Simulation summary

PW91 predicts that HfO2 in P42/nmc (remark: doubtful: it includes the strain energy of another functional's geometry) has an energy relative to the fluorite structure of -26.41 meV/atom.